We ran r2SCAN+U on LaMgMnSnO6 (Pc) and found that its energy above hull is 127 meV/atom, its density is 6.00 g/cm³ and its formation energy with spin-orbit coupling is -2.593 eV/atom.
When Hf2ZrNi2Pt2As4 (Pm) is calculated with r²SCAN, the field gradient Vzz (Zr) is -1.54 ×10²¹ V/m², the field gradient's asymmetry (Zr) is 0.15, the quadrupole coupling size (Zr) is 6.56 MHz and the highest NQR line (Zr) is 1.96 MHz.
When Ag5AlCl8 (I-4m2) is calculated with r2SCAN+rVV10, the electron mass (in the ab plane) is 0.56 m_e and the electron mass (along c) is 0.43 m_e.
We ran HSE on Ba6Er2Ga4O15 (P2/c) (remark: 4f levels left out) and found that its calculated band gap is 5.24 eV.
When SrCaSi (P4/nmm) is calculated with r²SCAN, the mean electron effective mass is 0.44 electron masses.
We ran r2SCAN+rVV10 on CsEuBr3 (Pnma) and found that its quadrupole coupling size (Eu) is 25.8 MHz and its highest NQR line (Eu) is 7.01 MHz.
When Li4FeH6 (Im-3m) is calculated with r²SCAN, the mean electron effective mass is 0.85 electron masses.
When K2Pa2Te5 (Cmce) is calculated with r2SCAN+rVV10, the mean Bader basin volume (K) is 22.3 Å³, the mean Bader basin volume (Pa) is 22.6 Å³ and the mean Bader basin volume (Te) is 43.0 Å³.
When Y3Zn7Ga4 (C2/m) is calculated with r²SCAN, the permittivity at 633 nm (ε1) is -3.7 and the permittivity at 633 nm (ε2) is 26.
When ordered Ba0.5Sr2.5Mg2 (P4/mmm) is calculated with r²SCAN, the volume is 41.9 Å³ per atom.
When Y8As3PSe3 (R-3m) is calculated with r2SCAN+rVV10, the mean interband ε2 from 800 to 2500 nm is 16.
When Y3CuSnSe7 (P63) is calculated with r2SCAN+SOC, the valence spin splitting is 110 meV and the conduction spin splitting is 2 meV.
When YPd7Sb2 (I4/mmm) is calculated with r²SCAN, the bulk modulus is 130 GPa.
When Sc4Pt2Sn (P63/mmc) is calculated with r²SCAN, the plasma frequency is 2.14 eV, the rms Fermi velocity is 3.03 ×10⁵ m/s, the resistivity times mean free path is 35.7 ×10⁻¹⁶ Ω m², the lowest plasma frequency is 1.98 eV, the highest plasma frequency is 2.41 eV and the resistivity times mean free path along best axis is 29.6 ×10⁻¹⁶ Ω m².
When C18H26N6O10 (P-1) is calculated with r2SCAN+rVV10, the hole mass (at 10° from a) is 6.7 m_e, the hole mass (at 5° from [011]) is 9.5 m_e and the hole mass (at 27° from [01−1]) is 16 m_e.
We ran r2SCAN+SOC on Hg3MnO2F6 (P-3m1) and found that its orbital moments (spins along c, Mn) is -0.019 μB and its orbital moments (spins along a, Mn) is -0.020 μB.
We ran r²SCAN on Ti4Zn5Ga (C2/m) and found that its electrons per atom (filled shells, Ti 3d) is 3.2, its band centre from the Fermi level (filled shells, Ti 3d) is -1.49 eV, its electrons per atom (filled shells, Zn 3d) is 9.9, its band centre from the Fermi level (filled shells, Zn 3d) is -7.36 eV, its electrons per atom (filled shells, Ga 4s) is 1.4 and its band centre from the Fermi level (filled shells, Ga 4s) is -6.81 eV.
When ScZrFeRu (F-43m) is calculated with r²SCAN, the interband ε2 (3 eV) is 22 and the interband ε2 (5 eV) is 11.
When the 99Ru Mössbauer resonance in YRu2Zn20 (Fd-3m) is calculated with r²SCAN, the isomer shift against Ru metal (Ru) is -0.44 mm/s, the quadrupole coupling (Ru) is -0.65 mm/s, the field gradient Vzz (Ru) is -8.37 ×10²¹ V/m² and the field gradient's asymmetry (Ru) is 0.00.
When NaEuO2 (C2/c) is calculated with HSE, the calculated band gap is 3.12 eV.
We ran HSE on CaAl2P2 (P63/mmc) and found that its calculated band gap is 0.85 eV.
When C18H48Ge4Si (R3) is calculated with r2SCAN+rVV10, the band centre from the valence band top (filled shells, C 2p) is -3.93 eV, the electrons per atom (filled shells, H 1s) is 0.7 and the band centre from the valence band top (filled shells, H 1s) is -5.05 eV.
When KNaFe2Cl6 (C2/c) is calculated with r2SCAN+U+rVV10, the nearest neighbours (Fe–Cl) is 2.27 Å, the nearest neighbours (Na–Cl) is 2.74 Å and the nearest neighbours (K–Cl) is 3.16 Å.
We ran HSE on Rb3Nd2HoTe6 (C2/m) (remark: 4f levels left out) and found that its calculated least direct gap is 2.51 eV.